With PET-OMAD-S (machine-learned potential), we obtain for a neutral N vacancy (site 3 of 4) in Hf3ZrN4 (R3m) (32-atom cell, from the pure elements) a formation enthalpy of 3.77 eV. With OFR2, we obtain for a neutral Hf-on-Ir antisite in Hf2IrAl3 (R-3m) (24-atom cell, from the pure elements) a formation enthalpy of 2.96 eV. Calculations on V_Ge× (site 4 of 4) in SnSi2Ge3 (P-4m2, No. 115) (24-atom supercell, elemental reference states) with BLYP (remark: doubtful: it includes the strain energy of another functional's geometry) yield a formation enthalpy of 0.07 eV. Calculations on V_O× in KLuO2 (R-3m, No. 166) (28-atom supercell, elemental reference states) with DFT-LDA (remark: doubtful: it includes the strain energy of another functional's geometry) yield a formation enthalpy of 7.13 eV. With HSE06 hybrid DFT, we obtain for Sn_i× in CdSnSe2 (P-1, No. 2) (24-atom supercell, elemental reference states) (remark: doubtful: it includes the strain energy of another functional's geometry) a formation enthalpy of 2.33 eV. With r²SCAN-L, we obtain for F_i× in SnZnGe2O6 (R3, No. 146) (40-atom supercell, elemental reference states) (remark: doubtful: it includes the strain energy of another functional's geometry) a formation enthalpy of -1.73 eV. Calculations on S_Sn× in PdSnS4 (C2/m, No. 12) (36-atom supercell, elemental reference states) with optB88-vdW (remark: doubtful: it includes the strain energy of another functional's geometry) yield a formation enthalpy of 2.11 eV. Calculations on V_Te× in Ba2AgCuTe2F2 (P-4m2, No. 115) (32-atom supercell, elemental reference states) with r2SCAN meta-GGA yield a formation enthalpy of 2.03 eV. Calculations on V_S× (site 2 of 2) in Cd4S3Se (P-4m2, No. 115) (32-atom supercell, elemental reference states) with r2SCAN meta-GGA yield a formation enthalpy of 3.14 eV. With GAM, we obtain for a neutral Ti-on-Fe antisite in Ti2Fe2Rh2GaAl (P-4m2) (32-atom cell, from the pure elements) (remark: doubtful: it includes the strain energy of another functional's geometry) a formation enthalpy of 1.01 eV. Calculations on V_Te× (site 2 of 9) in a sheet of Bi3InSb2Te9 (30-atom supercell, elemental reference states) with DFT-LDA (remark: doubtful: it includes the strain energy of another functional's geometry) yield a formation enthalpy of 1.48 eV. With BLYP, we obtain for V_Al× (site 2 of 2) in InAl2N3 (R3, No. 146) (24-atom supercell, elemental reference states) (remark: doubtful: it includes the strain energy of another functional's geometry) a formation enthalpy of 9.15 eV. Calculations on Cr_Li× (site 2 of 2) in Li5CrCl8 (Cmmm, No. 65) (28-atom supercell, elemental reference states) with PET-OMat-S (machine-learned potential) yield a formation enthalpy of 3.13 eV. With MACE-MPA-0 (machine-learned potential), we obtain for V_Mo× in Ta2Mo2C3 (P-1, No. 2) (28-atom supercell, elemental reference states) a formation enthalpy of 2.75 eV. Calculations on Sn_Pt× (5-fold site) in Ba2Pt3AgSn4 (P-4m2, No. 115) (30-atom supercell, elemental reference states) with mBEEF (remark: doubtful: it includes the strain energy of another functional's geometry) yield a formation enthalpy of 1.27 eV. With r²SCAN+rVV10, we obtain for Ge_Co× in La5Co2Ge (Fmmm, No. 69) (32-atom supercell, elemental reference states) a formation enthalpy of -2.45 eV. With r2SCAN meta-GGA, we obtain for S_Cu× in Ba2ThCu2S5 (C2/m, No. 12) (30-atom supercell, elemental reference states) a formation enthalpy of 1.64 eV. Calculations on Mg_i× in CaMg6Y2 (P-31m, No. 162) (54-atom supercell, elemental reference states) with r²SCAN+rVV10 (remark: doubtful: it includes the strain energy of another functional's geometry) yield a formation enthalpy of 0.33 eV. Calculations on V_Ca× in CaPdIn5 (P4/mmm, No. 123) (28-atom supercell, elemental reference states) with HSE06 hybrid DFT (remark: doubtful: it includes the strain energy of another functional's geometry) yield a formation enthalpy of 1.88 eV. With rVV10, we obtain for Ga_S× in Ga2SeS (R-3m, No. 166) (32-atom supercell, elemental reference states) a formation enthalpy of 2.96 eV. Calculations on V_Tl× (site 2 of 3) in Tl2CN2 (P-1, No. 2) (30-atom supercell, elemental reference states) with r2SCAN meta-GGA yield a formation enthalpy of 1.66 eV. Calculations on a neutral Sr vacancy in SrInGeH (P3m1) (36-atom cell, from the pure elements) with r2SCAN meta-GGA (remark: doubtful) yield a formation enthalpy of 4.00 eV. With DFT (PBEsol), we obtain for a neutral Pd-on-Al antisite in LaPd2Al3 (P6/mmm) (36-atom cell, from the pure elements) a formation enthalpy of 0.01 eV. Calculations on V_Ru× (site 1 of 3) in Ru5CoAl6 (P4/mmm, No. 123) (24-atom supercell, elemental reference states) with HSE06 hybrid DFT (remark: doubtful: it includes the strain energy of another functional's geometry) yield a formation enthalpy of 1.56 eV. Calculations on V_O× (site 1 of 2) in Ac2CoCuO6 (C2/m, No. 12) (40-atom supercell, elemental reference states) with DFT (PBEsol) yield a formation enthalpy of 1.95 eV. Calculations on a neutral B interstitial in Zr4NbCN4 (R-3m) (30-atom cell, from the pure elements) with DFT (PBEsol) (remark: doubtful: it relaxed to a cell whose proportions differ from the given one's by over 8%) yield a formation enthalpy of 3.91 eV. Calculations on Cu_Hf× in Cu2HfSe3 (P21/m, No. 11) (24-atom supercell, elemental reference states) with r²SCAN+D3(BJ)-ATM yield a formation enthalpy of 4.47 eV. With optB88-vdW, we obtain for V_Sn× in Si5Ge4Sn (C2, No. 5) (40-atom supercell, elemental reference states) (remark: doubtful: it includes the strain energy of another functional's geometry) a formation enthalpy of 2.65 eV. With PET-MAD-S 1.6 (machine-learned potential), we obtain for Ru_Zr× in ScZrRu2 (Fm-3m, No. 225) (32-atom supercell, elemental reference states) a formation enthalpy of 2.55 eV. With MACE-MPA-0 (machine-learned potential), we obtain for V_Al× (next to 6 Al, 2 Cu, 3 Mo and 1 W) in WMo3Cu2Al10 (Cmmm, No. 65) (32-atom supercell, elemental reference states) a formation enthalpy of 2.14 eV. With PET-OMAD-S (machine-learned potential), we obtain for V_Hf× in YHfSb (P4/nmm, No. 129) (24-atom supercell, elemental reference states) a formation enthalpy of 1.41 eV. With r²SCAN+rVV10, we obtain for V_S× (site 4 of 6) in a sheet of TiSnS3Se (36-atom supercell, elemental reference states) (remark: doubtful: it includes the strain energy of another functional's geometry) a formation enthalpy of 1.83 eV.